First-principles data

a P vacancy with added F near the interface of pseudomorphic In0.5Ga0.5As on InP(001), 2.3 Å into the InP from interface 1 by HSE06 hybrid DFT (remark: one site in one model; not checked against measurements) -> binding energy (positive if bound) relative to interstitial F 6.4 Å into the InP (Fermi level at the VBM of In0.5Ga0.5As) 2.20 eV, binding energy (positive if bound) relative to interstitial F 6.4 Å into the InP (Fermi level at mid-gap of In0.5Ga0.5As) 1.68 eV